Computed values

## monoclinic HfO<sub>2</sub>, point defect Os<sub>Hf</sub>, charge 0, spin 1, about C1 symmetry, nucleus: O with 1 Os at 2.01 Å and 2 Hf at 2.11 to 2.16 Å, 2.01 Å from the atom with the most spin
hybrid DFT (HSE06) results
p-orbital spin population in the atom's PAW sphere: 0.053 electrons